DFT results

- amorphous InGaZnO4, O atom (bonded to 1 In and 3 Zn; 2.46 Å from the defect) at an O vacancy holding one H (charge +1; as H on metal; the missing O was bonded to 2 In and 2 Zn; nearest metals In at 2.0 Å, Zn at 2.2 Å, Zn at 2.2 Å, In at 2.6 Å and Zn at 3.2 Å): r²SCAN (remark: such values missed their lab check; a learned potential made the glass) quadrupole coupling C_Q of ¹⁷O 1.83 MHz, field-gradient asymmetry η 0.53
- amorphous In-Ga oxide (In:Ga = 3:1), O atom (neighbours In at 2.11 Å (which has 5 O), In at 2.16 Å (5 O), In at 2.25 Å (5 O), In at 2.37 Å (5 O); 2.83 Å from the defect) at an O vacancy holding one H (charge +1; as H on metal; the missing O was bonded to 4 In; nearest metals In at 2.1 Å, In at 2.2 Å, In at 2.3 Å, In at 3.0 Å and Ga at 3.3 Å): r²SCAN (remark: such values missed their lab check; a learned potential made the glass; the sign means little, as η is near 1) quadrupole coupling C_Q of ¹⁷O 2.24 MHz, field-gradient asymmetry η 0.91
- amorphous mixed oxide of indium, gallium and zinc in the atomic proportions 1:3:6, O atom (bonded to 2 Ga and 1 Zn at 1.79 to 2.34 Å), melt-quench model no. 2, without defects: HSE06 on r2SCAN geometries (remark: such values missed their lab check; a learned potential made the glass) quadrupole coupling C_Q of ¹⁷O 4.93 MHz
- amorphous In-Ga-Zn oxide (In:Ga:Zn = 3:1:2), O atom (bonded to 2 In and 1 Ga; 3.57 Å from the defect) at an O vacancy holding one H (charge +1; as H on metal; the missing O was bonded to 4 In; nearest metals In at 2.0 Å, In at 2.3 Å, In at 2.4 Å, In at 2.4 Å and In at 3.4 Å): HSE06 on r2SCAN geometries (remark: such values missed their lab check; a learned potential made the glass; the structure isn't a minimum in HSE06; includes a lasting rearrangement of the glass) quadrupole coupling C_Q of ¹⁷O 5.22 MHz
- amorphous mixed oxide of indium, gallium and zinc in the atomic proportions 1:2:1, O atom (bonded to 1 In, 1 Ga and 1 Zn; 3.88 Å from the defect) at interstitial H (charge +1; as a hydroxyl; nearest metals Ga at 2.4 Å, In at 2.6 Å, In at 2.7 Å, In at 2.9 Å and In at 3.0 Å): LAK on r2SCAN geometries (remark: such values missed their lab check; a learned potential made the glass) quadrupole coupling C_Q of ¹⁷O 4.66 MHz
- amorphous mixed oxide of indium, gallium and zinc in the atomic proportions 4:2:3, O atom (bonded to 2 In, 1 Ga and 1 Zn; 3.19 Å from the defect) at an O vacancy (charge +2; the missing O was bonded to 2 In, 1 Ga and 1 Zn; nearest metals Zn at 1.8 Å, Ga at 2.5 Å, In at 2.6 Å, In at 2.7 Å and Zn at 3.5 Å): r²SCAN (remark: such values missed their lab check; a learned potential made the glass; the structure isn't a minimum in HSE06) quadrupole coupling C_Q of ¹⁷O -1.54 MHz, field-gradient asymmetry η 0.42
- amorphous mixed oxide of indium, gallium and zinc in the atomic proportions 2:3:1, O atom (bonded to 1 In and 2 Ga; 2.55 Å from the defect) at interstitial H (charge +1; as a hydroxyl; nearest metals Ga at 2.6 Å, Zn at 2.6 Å, Ga at 2.6 Å, Ga at 2.9 Å and Ga at 3.3 Å): r²SCAN (remark: such values missed their lab check; a learned potential made the glass) quadrupole coupling C_Q of ¹⁷O 6.12 MHz, field-gradient asymmetry η 0.35
- amorphous mixed oxide of indium, gallium and zinc in the atomic proportions 3:2:1, O atom (neighbours In at 2.16 Å (which has 5 O), In at 2.17 Å (6 O), In at 2.28 Å (4 O), In at 2.59 Å (5 O); 3.4 Å from the defect) at an O vacancy (charge 0; the missing O was bonded to 2 In and 2 Ga; nearest metals In at 2.1 Å, In at 2.1 Å, Ga at 2.1 Å, Ga at 2.4 Å and In at 3.5 Å): r²SCAN (remark: such values missed their lab check; a learned potential made the glass) quadrupole coupling C_Q of ¹⁷O 3.84 MHz, field-gradient asymmetry η 0.32
- amorphous mixed oxide of indium, gallium and zinc in the atomic proportions 3:1:1, O atom (bonded to 2 In, 1 Ga and 1 Zn; 3.84 Å from the defect) at an O vacancy (charge 0; the missing O was bonded to 2 In and 1 Zn; nearest metals In at 2.0 Å, Zn at 2.1 Å, In at 2.6 Å, In at 2.7 Å and Ga at 3.4 Å): HSE06 on r2SCAN geometries (remark: such values missed their lab check; a learned potential made the glass; it may ionize in a larger cell) quadrupole coupling C_Q of ¹⁷O -2.50 MHz
- amorphous mixed oxide of indium, gallium and zinc in the atomic proportions 2:1:3, O atom (bonded to 4 Zn; 2.68 Å from the defect) at interstitial H (charge -1; as H on metal; nearest metals Ga at 1.7 Å, Zn at 2.0 Å, Zn at 2.4 Å, Zn at 2.8 Å and Zn at 3.2 Å): r²SCAN (remark: such values missed their lab check; a learned potential made the glass; usually not the lowest form at this charge) quadrupole coupling C_Q of ¹⁷O 1.96 MHz, field-gradient asymmetry η 0.68
- amorphous mixed oxide of indium, gallium and zinc in the atomic proportions 2:1:1, O atom (bonded to 1 In, 1 Ga and 1 Zn at 1.84 to 2.01 Å), melt-quench model no. 5, without defects: HSE06 on r2SCAN geometries (remark: such values missed their lab check; a learned potential made the glass) quadrupole coupling C_Q of ¹⁷O 5.95 MHz
- In-Zn-O in the amorphous phase (In:Zn at. ratio 1:5), O atom (bonded to 4 Zn; 2.22 Å from the defect) at an O vacancy holding one H (charge +1; as H on metal; the missing O was bonded to 4 Zn; nearest metals Zn at 1.9 Å, Zn at 2.0 Å, Zn at 2.0 Å, Zn at 2.8 Å and Zn at 3.1 Å): r²SCAN (remark: such values missed their lab check; a learned potential made the glass) quadrupole coupling C_Q of ¹⁷O -2.16 MHz, field-gradient asymmetry η 0.69